First-principles data

Crystal	Space group	System	Method	Result
ZnCd₂SeTe₂	P3m1, trigonal	-	r2SCAN+rVV10	hole mass (harmonic mean over directions) 0.218 m_e
ordered MoS₁.₅Se₀.₅	P3m1, trigonal	+1.5% isotropic strain within the (0001) plane	LAK	hole mass (harmonic mean over directions) 0.671 m_e
K4Cl3Br	Pmmm	+1.2% biaxial strain in the (010) plane	LDA	hole mass (harmonic mean over directions) 0.931 m_e; energy relative to the unstrained cell 0.997 meV/atom; mean in-plane stress, positive in tension 0.575 GPa
B₂Nb₂SO₇	Cm, monoclinic	-2% isotropic strain within the (010) plane	GGA-PBEsol	hole mass (harmonic mean over directions) 1.274 m_e; energy relative to the unstrained cell 12.68 meV/atom; mean in-plane stress, positive in tension -10.09 GPa
ordered HTa₀.₅Nb₀.₅O₃	R3̄, rhombohedral	-	r2SCAN+rVV10	hole mass (harmonic mean over directions) 0.769 m_e
ordered NaPbCl₁.₅I₁.₅	P4̄m2, tetragonal	pressurized to 2 GPa	PBEsol+D3(BJ)	hole mass (harmonic mean over directions) 0.510 m_e
ordered In₀.₂₅Ga₀.₇₅N	Pm, monoclinic	ε = +2% along [010], all other strain components zero	SCAN	hole mass (harmonic mean over directions) 0.360 m_e; energy relative to the unstrained cell 3.922 meV/atom; uniaxial stress, positive in tension 6.110 GPa
orthorhombic MgGeN₂	Pna2₁, orthorhombic	-3% biaxial strain in (001), no Poisson relaxation	LDA	hole mass (harmonic mean over directions) 0.690 m_e; energy relative to the unstrained cell 29.34 meV/atom; mean in-plane stress, positive in tension -14.25 GPa